Calculated properties

- RbKCuP in Pbcm, orthorhombic: r2SCAN+rVV10 density 3.38 g/cm³, energy relative to the most stable decomposition products 2 meV per atom, cohesive energy per atom 2.77 eV atom⁻¹
- Ca6SnSbO2 in Fm-3m, cubic: r²SCAN formation energy from the elements -1.8 eV atom⁻¹
- SiH2Cl(NMe2), 150 °C: B3LYP-D3(BJ) reaction energy on the oxide surface -0.54 eV
- sulvanite Cu3NbSe4 in P-43m, cubic: DD-r2SCANH with spin-orbit coupling DD-r²SCANH Eg(min. direct) − Eg(fundamental) 0.51 eV
- TaC on 2.5 nm HfO2 and 0.5 nm SiO2, oxygen plane with 3 N, contact plane with 1 Mo: PBE work of separation 6.44 J/m^2
- LiY2Rh3 in R-3m, rhombohedral, (10-14) face: r²SCAN E_surf 1.5 J/m^2
- Zr2Ir9Pt4Al5 in P4/mmm, (113) surface: r²SCAN WF 4.6 eV
- Y3CNF2 in R3m, rhombohedral: HSE06 average volume per atom 15 Å³/atom
- PdPtCu in P2/m, monoclinic, (101) face: r²SCAN E_surf 1.6 J/m^2
- +0.6%-strained Si containing 5×10¹⁶ Ga atoms/cm³: VASP (r2SCAN) impurity binding energy 39.3 meV, rms radius r_rms 2.68 nm, carrier freezeout temperature (Tfo) 143 K
- SrAl2Si2 in P-3m1, trigonal: r²SCAN formation energy from the elements -0.4 eV atom⁻¹
- Tl2Zn3S4 in P-4m2, tetragonal: a fit to the RPA's screening (on r2SCAN's bands) screening wavenumber 1.24 Å⁻¹
- AcPt2Ga3 in Cmcm, orthorhombic: r²SCAN formation energy from the elements -0.8 eV atom⁻¹
- Pt(100)|MgO|NiO|MgO at +0.6% strain: VASP (PBE+U) work function 3.56 eV, ordering energy ΔE 70.3 meV, work of separation 0.704 J/m^2
- diamond cubic Si in Fd-3m, cubic: r²SCAN formation energy from the elements 0.0 eV atom⁻¹
- KPa4Sb5 in R-3m: PBE average volume per atom 32 Å³/atom